Calculated properties

r2SCAN on HSE06 geometries run on ferroelectric orthorhombic HfO2, Lu incorporated on the Hf sublattice, charge +1, spin 1, about C1 symmetry (remark: a lower, rearranged state exists; the electron may be partly the host's own) finished: net spin on all the Hf atoms = -0.08 electrons, net spin on all the Lu atoms = 0.01 electrons, net spin on all the O atoms = 2.06 electrons